First-principles data

cubic MgO(100) contacted by cubic ScAl₃(111), coincidence cell 2 was studied in r2SCAN+rVV10 with HSE06 band edges (remark: this method failed a lab check: a barrier's change between two metals on one substrate), where its electron barrier equals 2.86 eV and its hole barrier equals 3.83 eV. Within r2SCAN+rVV10 with HSE06 band edges, cubic AlSb(111)B contacted by rhombohedral PdCoO₂(0001), coincidence cell 2 (remark: this method failed a lab check: a barrier's change between two metals on one substrate) is found to have an electron barrier of 0.894 eV and a hole barrier of 0.660 eV. the TiO₂(101) (rutile structure)/Mo(110) interface was studied in r2SCAN+rVV10 with HSE06 band edges, where its electron barrier equals 0.506 eV. cubic TlCl(100) contacted by cubic Pt(100) was studied in r2SCAN+rVV10 with HSE06 band edges (remark: this method failed a lab check: a barrier's change between two metals on one substrate), where its electron barrier equals 1.10 eV and its hole barrier equals 1.17 eV. Within r2SCAN with HSE06 band edges, Ru2Si on Ga2AsSb(110) (remark: this method failed a lab check: a barrier's change between two contacts on one III–V crystal; this method failed a lab check: a barrier's change between two nitrides or other such compounds on Si or Ge) is found to have an electron barrier of -0.00934 eV and a hole barrier of 0.421 eV. Within r2SCAN+rVV10 with HSE06 band edges, Fm-3m TiN(100) on Pm-3m BaSnO3(100) (remark: this method failed a lab check: a barrier's change between two metals on one substrate) is found to have an electron barrier of -1.22 eV and a hole barrier of 3.80 eV. Within r2SCAN with HSE06 band edges, CaSi on Si(110) is found to have an electron barrier of 0.530 eV and a hole barrier of 0.589 eV. Within r2SCAN with HSE06 band edges, TaC on ZnS(110) (remark: this method failed a lab check: a barrier's change between two contacts on one III–V crystal; this method failed a lab check: a barrier's change between two nitrides or other such compounds on Si or Ge) is found to have an electron barrier of 1.13 eV and a hole barrier of 2.23 eV.